## monoclinic hafnia, complex of a fluorine-for-oxygen substitution and the hydrogen interstitial, on the O site with 3 Hf neighbours at a mean 2.08 Å, net spin 1 μB at charge +1 and 0 μB at charge 0, in a metastable form at charge 0
r2SCAN results
remark: one charge is never the lowest (negative U); the host also self-traps holes; such energies were too low in their lab check
vertical optical emission energy, defect to valence band, charge 0 before capture: 4.05 eV

## Ni adatom on freestanding h-BN monolayer with a one-ring, six-atom pore, 6 rim atoms each bonded to one H
rev-vdW-DF2 on r²SCAN+rVV10 geometries results
remark: the same calculation in r2SCAN+rVV10 missed its lab check; the atom pulls one of the sheet's from its place
E<sub>b</sub> at the lowest-energy site, relative to the free atom (positive = bound): 1.82 eV
relative energy of the permeation transition state (reference: isolated atom): -1.25 eV
energy of the lowest-energy site referenced to the adatom on the pristine sheet: -0.71 eV
energy change from an adatom on the pristine sheet to the transition state for crossing the sheet: -0.14 eV

## the reaction RhF* → Rh* + F* on Rh(111) precovered with 23.8 B per nm², 1.01 nm² cell
RPBE//rev-vdW-DF2 results
remark: the layer has a lower arrangement that the search missed; the saddle has no imaginary mode on a rigid slab; the surface itself rearranges; counts from the reactant's rearranged layer
change in transition-state energy from the clean surface, with both energies relative to the gas: -2.51 eV

## aqueous species Al(C<sub>6</sub>H<sub>8</sub>N<sub>3</sub>O<sub>2</sub>)(H<sub>2</sub>O)<sub>3</sub>²⁺, octahedral, singlet, ligand bound by 1 amine N, 1 carboxyl O and 1 ring N, protonated at ring N; ligand, in any protonation state: L-histidinate
ωB97M-V/SMD//B3LYP-D4 with no outer waters results
Wiberg index of the aluminum–carboxyl oxygen bond: 0.43
Wiberg bond index (WBI) for Al–N(ligand ring): 0.42
Wiberg bond index (WBI) for Al–N(amine): 0.36
smallest WBI between Al and a coordinated water molecule: 0.35
largest Wiberg index between aluminum and any aqua ligand: 0.37

## an adatom of Sn on free-standing monolayer GaS
rev-vdW-DF2 results
remark: not checked against measurements
E<sub>f</sub> (q = 0) vs. α-Sn: 2.42 eV

## N at the Σ13 (431)[-111] symmetric tilt grain boundary in bcc Mo, one solute atom per 1.01 nm²
r2SCAN results
remark: not checked against measurements
ΔE<sub>FS</sub>, interstitial solute from bulk Mo to the cleaved surface, solute not relocated after cleavage (negative if bound): -2.20 eV

## amorphous Ta2O5, reaction Ta-O + NH3 → Ta-NH2 + H-O of one molecule with one Ta-O bond, at one 2.04 Å bond picked for a low transition state, with the attacked Ta bonded to 6 O, and the leaving O to 2 Ta at an angle of 159° to the bond
r²SCAN on r²SCAN+rVV10 geometries results
remark: barely checked against measurements; a learned potential made the glass; other bonds change too; probably about 0.2 eV too low, to judge by coupled cluster on molecules; the search is unsure in glasses with a metal; the attacked bond doesn't fully break; a higher saddle may lie on the way
barrier to reaction from the molecule's energetically most favourable state beside the bond: 0.75 eV

## iridium monosilicide (space group Pnma, #62), silicon self-interstitial
r2SCAN results
remark: this method missed its lab check on diffusion in compounds; the perfect crystal would probably distort at 0 K; a lower path may exist; the crystal distorts easily, so it may depend on the cell; may not be converged with the cell's size
sum of defect formation energy and migration barrier along a, stoichiometric crystal at 300 °C: 4.34 eV

## beta-silicon carbide, silver-for-carbon substitution
DD-RSH-CAM results
d<sub>min</sub>(Ag–Si), q = +3: 2.33 Å
displacement of Ag from the lattice site in charge state +3: 0.02 Å
d<sub>min</sub>(Ag–Si), q = +2: 2.31 Å
displacement of Ag from the lattice site in charge state +2: 0.39 Å
d<sub>min</sub>(Ag–Si), q = +1: 2.32 Å
displacement of Ag from the lattice site in charge state +1: 0.46 Å

## Ru(0001) with one fcc-bound H atom per top-layer Ru atom, surface Ru atom (bonded to 2 H and 9 Ru, and to Br of the adsorbate; level with the adsorbate-free surface's top heavy atom; one of 3 alike) beside adsorbed atomic Br, coverage 0.99 per nm²
RPBE ΔSCF on r²SCAN+rVV10 geometries results
remark: a bond of the surface opens
Fermi-referenced Ru 3d5/2 XPS binding energy calibrated to a single measured peak: 279.85 eV
Ru 3d5/2 BE shift from the substrate signal: -0.14 eV

## HF on GaN(0001) with 0.75 Cl per top Ga atom, coverage 0.95 per nm², intact
ωB97M-V//r²SCAN+rVV10 results
remark: not checked against measurements; distant slab atoms move, so it may depend on the cell's size; the slab has an unscreened polarization field
electronic adsorption energy ΔE<sub>ads</sub>, exothermic negative: -0.43 eV

## β-silicon nitride, silicon monovacancy, charge 0, spin 1, about Cs symmetry, nucleus: Si with 4 N at 1.71 to 1.74 Å, 1.71 Å from the atom with the most spin, mean of 2 alike
HSE06 results
spin density integrated over the atom's Voronoi cell: 0.005 electrons
spin-up minus spin-down s occupation in the atom's PAW sphere: -0.003 electrons
p-orbital spin population in the atom's PAW sphere: -0.009 electrons
atomic d spin population ρ<sub>d</sub> (PAW sphere): 0.009 electrons

## α-quartz silica, complex of a nitrogen-for-oxygen substitution and a phosphorus-for-silicon substitution, charge -1, spin 1/2, about C1 symmetry, nucleus: N with 1 P at 1.56 Å and 1 Si at 1.63 Å, part of the defect, 1.56 Å from the atom with the most spin
r²SCAN on HSE06 geometries results
remark: this charge is never the stable one
¹⁴N nuclear quadrupole coupling constant: 2.20 MHz
spin density integrated over the atom's Voronoi cell: 0.044 electrons

## bare, unpassivated (001) surface of the C54 polymorph of TiSi<sub>2</sub>, C atom (bonded to 3 H and Si; one of 2 alike) of intact adsorbed SiMe2(NMe2)2, coverage 0.64 per nm²
r²SCAN+rVV10 results
remark: the thin slab distorts; the surface is metastable, as it has a lower form
internuclear distance of the carbon-hydrogen bond: 1.09 Å
internuclear distance of the carbon-silicon bond: 1.86 Å
height relative to the topmost heavy atom of the surface before adsorption: 3.6 Å

## one Ta atom on free-standing pristine monolayer 1T-ZrS2
r²SCAN+rVV10 results
remark: this method missed its lab check; may not be converged
E<sub>b</sub> at the lowest-energy site, relative to the free atom (positive = bound): 5.79 eV
relative energy of the permeation transition state (reference: isolated atom): -3.85 eV
lowest-energy-site energy with respect to bulk tantalum: 2.52 eV
energy at the through-sheet saddle point with respect to bulk tantalum: 4.46 eV

## In-Ga-Zn oxide (amorphous, 4:2:3 metal atomic ratio), In atom (bonded to 5 O; 3.49 Å from the defect) at an O vacancy holding one H (charge +1; as H on metal; the missing O was bonded to 3 In and 1 Zn; nearest metals In at 2.1 Å, In at 2.3 Å, Zn at 2.4 Å, In at 2.7 Å and Zn at 3.1 Å)
r2SCAN results
remark: such values missed their lab check, which had only other elements; a learned potential made the glass
¹¹⁵In quadrupolar coupling constant C_Q: 136 MHz
asymmetry parameter of the nuclear quadrupole interaction: 0.75

## removal of one bromine atom from an isolated RhClBr molecule to leave RhCl
CCSD(T)//ωB97X-D3(BJ) results
remark: not checked against measurements
bond strength (BDE, 0 K): 2.64 eV

## In-Ga-Zn oxide (amorphous, 1:1:4 metal atomic ratio), O atom (bonded to 2 In and 1 Zn; 3.35 Å from the defect) at interstitial H (charge +1; as a hydroxyl; nearest metals Ga at 2.4 Å, Zn at 2.6 Å, In at 2.6 Å, Ga at 3.1 Å and Ga at 3.5 Å)
r2SCAN results
remark: not checked against measurements; a learned potential made the glass; without the cell's charged background, about 0.2 eV higher per unit of positive charge; with the core hole its sign may differ
initial-state contribution to the O 1s binding energy shift from the average over O atoms in the defect-free film: -0.16 eV
O 1s binding energy shift in the initial-state approximation, relative to the same atom without the defect: 0.09 eV

## the gas-phase reaction SnCl3(NEtMe) → SnCl2(NEtMe) + Cl
a collision-limit estimate on r²SCAN-D4//PBE0-D3(BJ) results
remark: not checked against measurements
log10(k∞,max/s⁻¹) at 200 °C: -16.4
log10(k∞,max/s⁻¹) at 300 °C: -10.5
log10(k∞,max/s⁻¹) at 400 °C: -6.3

## gas-phase dissociative electron attachment e⁻ + HfCp(NH2) → Hf(NH2) + Cp⁻
CCSD(T)//ωB97X-D3(BJ) results
remark: not checked against measurements
thermochemical reaction threshold ΔE(0 K): 2.48 eV

## polar orthorhombic (Pca21) Hf<sub>0.5</sub>Zr<sub>0.5</sub>O<sub>2</sub> with Ce on 6.25% of the cation sites, (111) film at +3% biaxial strain, one quasi-random Hf15Zr15Ce2O64 cell, uniform polarization reversal through the tetragonal structure
PBEsol results
remark: the same calculation in r2SCAN+rVV10 missed its lab check; the tetragonal structure is no minimum here, so the path may pass by others; real films switch at far lower fields
intrinsic coercive field from max. dE/dP along the path, forward switching: 4.7 MV/cm
backward-switching intrinsic E<sub>c</sub>, from the steepest gradient of the energy–polarization path: 4.9 MV/cm

## gaseous Ir(EtCp)2, name: bis(ethylcyclopentadienyl)iridium
binary-encounter-Bethe (BEB) theory on Hartree-Fock orbitals with an ωB97M-V threshold results
remark: not checked against measurements; Hartree-Fock's electronic state may differ from DFT's
peak value of the total electron ionisation cross-section Q<sub>ion</sub>: 39.1 Å²
peak position of the electron-impact ionization cross section: 73 eV

## MoO<sub>2</sub>(NH)Cl<sub>2</sub>* → MoO<sub>2</sub>(NH)Cl* + Cl* on the Mo/N-terminated β-Mo<sub>2</sub>N(001) surface
rev-vdW-DF2 results
remark: this method puts whole depositions too far uphill; the program warned about an electronic state
reaction energy at infinite separation of the adsorbed species: -1.21 eV

## N-doped Cu Σ5 (210)[001] symmetric tilt grain boundary (fcc), one solute atom per 0.86 nm²
r2SCAN results
remark: not checked against measurements
surface segregation energy from an interstitial site in bulk Cu, solute at its most stable site on either fracture surface (negative if bound): -1.21 eV